Simulation summary

We ran PET-MAD-S 1.6 (machine-learned potential) on Sc3InGa2Al4Sb10 (C2) and found that its lowest ω_opt(Γ) (< 0 if imaginary) is 30.20 cm^-1.
We ran PET-OMat-S (machine-learned potential) on Sc3Ni2Zn (P4/mmm) and found that its lowest ω_opt(Γ) (< 0 if imaginary) is 88.85 cm^-1.